DFT results

| Compound | System | Functional | Remark | Number of s electrons gained within the atom's sphere on introducing the defect |
|---|---|---|---|---|
| low-density amorphous structure of InGaZnO₄ at 5.53 grams per cubic centimetre | Zn atom (with a share of the trapped electrons; neighbours O at 1.88 and 2.10 Å; nearest metal Ga at 2.50 Å; 1.52 Å from the defect) at an O vacancy (charge 0; the missing O was bonded to 2 In, 1 Ga and 1 Zn; nearest metals Zn at 1.5 Å, Ga at 1.6 Å, In at 2.3 Å, In at 2.6 Å and Zn at 3.8 Å) | DFT-r2SCAN | a learned potential made the glass | 0.06 |